DFT results

With one-shot HSE06 on r2SCAN+rVV10 orbitals and geometries, we obtain for an unsupported 6-cation-layer ZrO2 (110) slab cleaved from the tetragonal P42/nmc phase (Miller indices referred to a 3.6 × 3.6 × 5.2 Å cell, 3 H2O adsorbed per 26 Å² surface cell on each side) (remark: the same calculation in r2SCAN+rVV10 missed its lab check; the bare film is only metastable) a reaction energy per H2O taken up by the bare film (negative if exothermic) of -1.183 eV.
With PBEsol on r2SCAN+rVV10 geometries, we obtain for an isolated slab with 6 metal-atom layers built from bulk antipolar Pbca Hf0.5Zr0.5O2 in the (100) orientation (10.0 × 5.2 × 5.1 Å indexing cell, Hf,Zr alternating planes, 2 N for 3 O, 1× on each face per 27 Å²) (remark: not checked against measurements; the bare film is only metastable) an oxygen-to-nitrogen exchange reaction energy of the bare film with NH3, evolving H2O, per 3 O replaced by 2 N (negative when favoured) of 4.562 eV.
With one-shot HSE06 on r2SCAN+rVV10 orbitals and geometries, we obtain for a free-standing (112) film of 8 cation layers cut from tetragonal (P42/nmc) HfO2 (indexed on a 3.6 × 3.6 × 5.2 Å cell, with 3 NH3 taken up on each face per 36 Å² cell) (remark: not checked against measurements; the film left that phase as it relaxed, and what it became depends on the search; the bare film is only metastable) a reaction energy per NH3 taken up by the bare film (negative if exothermic) of -1.251 eV.